DFT results

ZrAl3 (I4/mmm), (112) surface, outer planes as cut: AlZr/Al2/AlZr/Al2 at depths of 0.0/0.7/1.4/2.1 Å, axes: 4.0 × 4.0 × 17.3 Å / optB88-vdW//rev-vdW-DF2 (remark: not checked against measurements) / work function 4.29 eV; vs experiment: ZrAl3 (phase not stated): work function 3.31 eV (1400 K, approximate)
a free-standing (101) film of 5 cation layers cut from tetragonal (P42/nmc) Hf0.5Zr0.5O2, indexed on a 3.6 × 3.6 × 5.2 Å cell, Hf and Zr in alternate planes, with 4 × (O added as a peroxide) on each face per 45 Å² cell / one-shot HSE06 on r2SCAN+rVV10 orbitals and geometries (remark: not checked against measurements; it may have no barrier to the lower form; only metastable) / surface energy (mean of both faces, relative to the crystal and free O2 at 0 K) 2.17 J/m2 / energy relative to the bulk monoclinic (P21/c) phase and free O2 at 0 K 735.0 meV per cation / energy change from the bare film (per O added as a peroxide, taking up O2, negative if favorable) 0.693 eV / change in ionisation energy from the bare film (from the bulk band edge, mean of both faces) 0.41 eV
clean (111) surface of iridium, Ge atom (in GeH; bonded to H, and to 3 Ir of the surface) of reacted GeH4 (split into GeH (on Ir) and 3 × H (on Ir)), coverage 0.98 per nm² / RPBE ΔSCF on r2SCAN+rVV10 geometries (remark: its lab check passed, but had no case like this; a 3p hole stands in for the 3d one; other products may be lower) / core-level Ge 3d5/2 binding energy (from the Fermi level, calibrated to one measured line) 29.43 eV
HF<sub>2</sub>⁻-induced Si–Si cleavage of Si(SiH<sub>3</sub>)<sub>2</sub>(OH)-SiH<sub>3</sub> in water (cluster model for Si), 1 further explicit water, etchant at 1 mol/L, associative path / r2SCAN-D4/SMD//B3LYP-D4 (remark: this method missed its lab check; rough, as its top isn't a saddle; with so few waters the separated reactants lie too high, so the etchant seems too reactive) / Gibbs energy barrier at 25 °C (largest rise from the reactants or any minimum reached first) 77.0 kJ/mol / log10 of the Eyring rate per bond in s⁻¹ (25 °C, 1 mol/L of etchant) -0.7
SF<sub>6</sub> on the bare InP(110) surface, coverage 0.68 per nm², reacted: split into SF3 (unbound), 2 × F (on In) and F (on P), 3 S-F bonds opened / rev-vdW-DF2//r2SCAN+rVV10 (remark: the same calculation in r2SCAN+rVV10 missed its lab check; other products may be lower) / reactive adsorption energy from the gas (negative if exothermic) -2.78 eV
BH3 adsorbed on α-cristobalite SiO2(101) with 2.4 OSiMe3 and 2.4 OH per nm², coverage 0.61 per nm², intact / HSE06-D3//r2SCAN+rVV10 (remark: not checked against measurements; distant slab atoms move, so it may depend on the cell's size; one of several forms of this termination; at best metastable, as a reacted form is lower in r2SCAN+rVV10) / adsorption energy (against half a free B2H6 molecule) 0.25 eV
Pt (Fm-3m, No. 225), interstitial carbon (C<sub>i</sub>) diffusion, at the highest saddle for diffusion in three dimensions, C next to 4 Pt / r2SCAN meta-GGA (remark: run without spin, though r2SCAN would give the crystal moments) / shortest C-Pt distance 1.87 Å / distance of C from the nearest ideal Pt site 1.59 Å / length of C's hop 1.71 Å
hydroxylated wurtzite ZnO(0001), with 5.6 bridging OH per nm², etch step *Zn + *OH + HBr(g) → *Zn-Br + H2O(g) (HBr turning OH into H2O), 1.08 nm² cell / r2SCAN+rVV10 (remark: the polar slab has an unscreened field) / zero-point correction to the reaction energy (from the separated reactants to the separated products) 0.09 eV
a-InGaZnO (In:Ga:Zn = 2:3:1), In atom (neighbours O at 2.10, 2.15, 2.20, 2.21, 2.21 and 2.31 Å; nearest metal Ga at 2.88 Å; 4.53 Å from the defect) at an O vacancy (charge +1; the missing O was bonded to 2 In and 1 Ga; nearest metals Ga at 1.6 Å, In at 2.5 Å, In at 2.6 Å, Zn at 2.9 Å and Ga at 2.9 Å) / r2SCAN meta-GGA (remark: not checked against measurements; a learned potential made the glass; this method's Ga and In couplings were 30 to 70% too small in two measured radicals; the isotropic part lacks core polarization; this form is never the stable one in HSE06) / isotropic ¹¹⁵In hyperfine coupling 83.8 MHz / principal ¹¹⁵In hyperfine value (smallest in size) 82.0 MHz / principal ¹¹⁵In hyperfine value (middle in size) 82.3 MHz / principal ¹¹⁵In hyperfine value (largest in size) 86.9 MHz
Si<sub>0.5</sub>Ge<sub>0.5</sub>(100)(2×1) surface with one hydrogen atom bonded to each end of every dimer, O atom (in C4H12HfO4; bonded to C and Hf, and to Si of the surface) of reacted Hf(OMe)4 (inserted into a surface Ge-Si bond), coverage 0.82 per nm² / PBEsol ΔSCF on r2SCAN+rVV10 geometries (remark: not checked against measurements; one random arrangement of the alloy; other products may be lower) / core-level O 1s binding-energy shift (relative to O bonded to C and Hf in gaseous Hf(OMe)4) 0.67 eV
reaction Ir(CH2CHCH2)3(g) + AlH3(N(CH3)3)(g) → IrAl(s) + 11/2 C2H4(g) + HCN(g) + 2 H2(g) / RPBE//rev-vdW-DF2 (remark: this method missed its lab check, putting depositions too far uphill) / electronic reaction energy -0.42 eV / reaction free energy with each gas at 1 bar (200 °C) -5.66 eV / reaction free energy with each gas at 1 bar (300 °C) -6.64 eV / reaction free energy with each gas at 1 bar (400 °C) -7.61 eV
gas-phase dissociation BCl2(OPh) → BCl2 + OPh / r2SCAN-D4//ωB97X-D3(BJ) (remark: not checked against measurements) / bond dissociation energy at 0 K 4.58 eV